Calculations on the 180° domain wall on (010) in polar orthorhombic (Pca21) HfO2 (with the tetragonal pattern reversed and the polar layers in register, which is locally Pbca, at -2% biaxial strain across the polar axis) with DFT (PBEsol) (remark: not checked against measurements; a lower form on the path isn't counted) yield a wall energy of -68.5 mJ/m² and a barrier for the whole wall to move one step (with oxygen crossing the cation plane) of 210.4 mJ/m².
Calculations on an (010)-oriented 180° domain boundary in polar orthorhombic ZrO2, space group Pca2_1 (reversed tetragonal pattern, in-register polar layers, locally Pbca, under -1% biaxial strain across the polar axis) with r2SCAN meta-GGA (remark: not checked against measurements) yield a wall energy of -31.9 mJ/m², a barrier for the whole wall to move one step (with oxygen crossing the cation plane) of 177.0 mJ/m² and a change in polarization across the wall (with oxygen crossing the cation plane) of 133.3 μC/cm².